Computed values

Calculations on a defect pair of substitutional S and the Cl interstitial in diamond cubic elemental silicon (charge 0, spin 1/2, about Cs symmetry, nucleus: Si with 4 Si at 2.35 to 2.36 Å, 5.61 Å from the atom with the most spin, mean of 2 alike) with HSE06 (remark: the isotropic part lacks core polarization) yield a ²⁹Si isotropic hf coupling (Axx + Ayy + Azz)/3 of -35.9 MHz and an anisotropic HF interaction constant b for ²⁹Si (defined by A∥ = a + 2b) of -1.90 MHz.